Calculated properties

Formula & Functional & Length of the breaking C-H bond in the transition state [Å] & Modulus of the imaginary harmonic frequency of the transition structure on a rigid slab [1/cm] & net adsorbate charge at the transition state from Bader analysis [e] & Zero-point energy correction to the forward activation energy [eV] \\
\hline
the reaction CH3NC* → CH2NC* + H* on Ru(0001) & rev-vdW-DF2 & 1.62 & 907 & -0.71 & -0.17 \\
the reaction CCCHCHCC* → CCCHCCC* + H* on Mo(321) & rev-vdW-DF2 & 1.52 & 1009 & -2.83 & -0.16 \\